crystal; functional; remark; excess energy of N on a substitutional site over the most favorable N configuration there [eV]; relative energy of interstitial N, referenced to the most stable N state there [eV]
N lattice diffusion in face-centred cubic Rh; r²SCAN; this method missed its lab check; 1.39; 0.00